Compound & Case & Functional & Remark & Result \\
\hline
pristine Cu(111) & reaction Hf(OtBu)4 → Hf(OtBu)3* + OtBu* (Hf(OtBu)4 = tetrakis(tert-butoxo)hafnium) at a full inhibitor layer of 3-hexyne (bound by hexyne → C6H9* + ½ H2; 2.7 per nm²), less one molecule per cell,, 1.48 nm² cell, gas at 10 Pa & transition-state theory on r²SCAN+rVV10 & not checked against measurements; the inhibitors move aside, over an unknown barrier; with estimated vibrations & log10 of the prefactor of the reaction from the adsorbed state in s⁻¹ at 250 °C 12.7; log10 of the surface reaction rate constant relative to the adsorbed state, k in s⁻¹, T = 250 °C -9.2 \\
gas-phase reaction ZnH(OEt) → Zn + EtOH & - & transition-state theory on ωB97M-V//PBE0-D3(BJ) & not checked against measurements & log10[k∞(200 °C)/s⁻¹] -16.4; log10[k∞(300 °C)/s⁻¹] -11.1; log10[k∞(400 °C)/s⁻¹] -7.4 \\
gas-phase reaction Ti(NMe2)2(OH)2 → Ti(NMe2)2(OH) + OH & - & CCSD(T)//PBE0-D3(BJ) & not checked against measurements & bond dissociation enthalpy at 298 K 476.7 kJ/mol \\
near-interfacial V_O defect containing 2 added F atoms, a-Al$_2$O$_3$ on a-InGaZn$_4$O$_7$ & 0.7 Å into the amorphous Al2O3 from interface 1 & r2SCAN meta-GGA & one site in one model; includes a wider rearrangement of the stack; not checked against measurements & total binding energy with respect to 2 isolated F atoms (positive = stable), with the charge state held at 0 10.97 eV \\
gas-phase dissociative electron attachment e⁻ + ZnMe2(py) → ZnMe(py)⁻ (as loosely held pieces) + CH3 & py: pyridine & B2GP-PLYP-D3(BJ)//ωB97X-D3(BJ) & not checked against measurements & 0 K thermochemical limit for the reaction 2.41 eV \\
gas-phase reaction Ru(vtms)(CO)4 → Ru(vtms)(CO)3 + CO & vtms: vinyltrimethylsilane & a collision-limit estimate on ωB97M(2)//PBE0-D3(BJ) & not checked against measurements & maximum possible log10 k∞ at 200 °C, k∞ in s⁻¹ 4.0; maximum possible log10 k∞ at 300 °C, k∞ in s⁻¹ 6.4; maximum possible log10 k∞ at 400 °C, k∞ in s⁻¹ 8.0 \\
Ga$_2$O$_3$ (amorphous) & Ga atom (neighbours O at 1.81, 1.84, 1.85 and 1.91 Å; nearest metal Ga at 3.05 Å; 2.23 Å from the defect) at an O vacancy (charge +1; the missing O was bonded to 3 Ga; nearest metals Ga at 1.9 Å, Ga at 2.2 Å, Ga at 2.6 Å, Ga at 2.7 Å and Ga at 2.9 Å) & r2SCAN meta-GGA & not checked against measurements; a learned potential made the glass; this method's Ga and In couplings were 30 to 70% too small in two measured radicals; the isotropic part lacks core polarization; this form is never the stable one in HSE06 & isotropic component of the ⁶⁹Ga hyperfine coupling tensor 54.0 MHz; ⁶⁹Ga hyperfine tensor principal component with the smallest absolute value 51.7 MHz; ⁶⁹Ga hyperfine principal value (intermediate in magnitude) 51.8 MHz; ⁶⁹Ga hyperfine tensor eigenvalue of greatest magnitude 58.6 MHz \\
2H-MoSe$_2$:As (P63/mmc, 6.25% Se-site substitution, [As] = 2.0×10²¹ cm⁻³) & bulk layered crystal, periodic array of neutral dopants, at the undoped r2SCAN+rVV10 lattice, no spin-orbit coupling & r²SCAN on r²SCAN+rVV10 geometries & not checked against measurements & band velocity at the Fermi surface normalized to the undoped band's (corrected for the dopant array's band folding) 0.91; Bloch character of the unfolded band at the Fermi energy 81 %; arsenic admixture in the band at the Fermi energy 3.6 %; percentage contribution of the replaced atom to the undoped band at the Fermi level 1.6 % \\
pristine Mo(110) & p-toluidine adsorbed, 1.12 nm² cell & r²SCAN+rVV10 & - & shift in the slab cell's dipole moment caused by adsorption (positive end towards vacuum counted as positive) 0.74 e Å; work function change ΔΦ on adsorption -1.24 eV; zero-point energy correction to the adsorption energy -0.06 eV; ΔS$_{ads}$^harm at 250 °C, 1 bar -228 J/(mol K) \\
CHCHO* → C$_2$H$_2$* + O* on W(110) & - & harmonic transition-state theory on optB88-vdW//rev-vdW-DF2 & the same calculation in rev-vdW-DF2 missed its lab check on barriers & log10(k$_1$/s⁻¹), forward step, T = 200 °C 11.2; log10(k$_1$/s⁻¹), forward step, T = 300 °C 11.5; log10(k$_1$/s⁻¹), forward step, T = 400 °C 11.8; common logarithm of the rate constant of the back reaction in s⁻¹ per site, at 300 °C and unit coverages -11.5 \\
AlCl3 adsorbed on β-Si3N4(10-10) with 4.5 NH2 and 4.5 NH per nm² & coverage 0.76 per nm², intact & rev-vdW-DF2//r²SCAN+rVV10 & not checked against measurements & adsorption energy E$_{ads}$, with ½ E(Al$_2$Cl$_6$) as the adsorbate reference -1.85 eV \\
intralayer Mo interstitial in free-standing monolayer 2H-MoSe$_2$ & - & rev-vdW-DF2 & the same atoms are lower as another defect; not checked against measurements & binding energy of the free neutral atom to the sheet (positive if bound) 2.17 eV \\
surface pair a-Si$_3$N$_4$ (NH$_2$ at 4.3 nm⁻², NH at 4.3 nm⁻²) versus a-SiO$_2$ (OH at 4.1 nm⁻²) & initial uptake of tricarbonyl(trimethylenemethane)ruthenium after the inhibitor butanal (100 Pa; a full layer wherever it stays), precursor at 10 Pa & transition-state theory on optB88-vdW//r²SCAN+rVV10 (no better than guessing on published processes) & r2SCAN+rVV10 missed its lab check on sticking probabilities; first steps on ideal surfaces, not a film's selectivity; one patch of a glass that a learned potential made; the limits are for a further step that takes 1 s or no time; the reference surface relaxed to a lower form; the slab has a lower form; this approach missed its lab check on selectivity & lower limit of the base-10 logarithm of the rate of uptake on Si$_3$N$_4$ relative to that on SiO$_2$ at 150 °C -7.1; lower limit of the base-10 logarithm of the rate of uptake on Si$_3$N$_4$ relative to that on SiO$_2$ at 250 °C -7.1; lower limit of the base-10 logarithm of the rate of uptake on Si$_3$N$_4$ relative to that on SiO$_2$ at 350 °C -5.7; upper limit of the common logarithm of the ratio of the uptake rate on Si$_3$N$_4$ to that on SiO$_2$ at 150 °C -2.3; upper limit of the common logarithm of the ratio of the uptake rate on Si$_3$N$_4$ to that on SiO$_2$ at 250 °C 0.5; upper limit of the common logarithm of the ratio of the uptake rate on Si$_3$N$_4$ to that on SiO$_2$ at 350 °C 2.6 \\
a (110) superlattice of rutile TiO2 and GeO2 & 2 and 2 cation planes in turn, stress-free & r²SCAN+rVV10 & not checked against measurements & formation energy ΔE$_f$ with respect to 0.5 TiO$_2$ + 0.5 GeO$_2$, both in the rutile structure 35.3 meV per formula unit \\
Hf$_{0.5}$Zr$_{0.5}$O$_2$ (polar orthorhombic Pca2₁) doped with Co on 6.25% of the cation sublattice and charge-balanced by vacancies on 3.12% of O sites & stress-free, one quasi-random Hf15Zr15Co2O62 cell, single domain, axis 1 the long one and 3 along the polarization as counted from fluorite & r2SCAN meta-GGA & not checked against measurements & d$_{33}$ -0.8 pm/V; d$_{31}$ -1.7 pm/V; d$_{32}$ -2.3 pm/V; d$_{15}$ -0.1 pm/V; d$_{24}$ 8.0 pm/V; d$_{33}$,f of a substrate-clamped film along the c axis -2.03 pm/V \\
monoclinic ZrO$_2$ & palladium-on-zirconium substitution (Pd$_{\mathrm{Zr}}$), charge 0, atom: O with 3 Zr at 2.07 to 2.13 Å, 2.9 Å from the defect & r2SCAN meta-GGA & - & QTAIM atomic charge of O in the ground state -1.29 e; Δq$_{Bader}$(O) relative to the pristine bulk 0.07 e \\